Computed values

Within SCAN, a sheet of ZnHgBr4 (+2.4% biaxial strain in its plane) is found to have an electron affinity of 4.97 eV.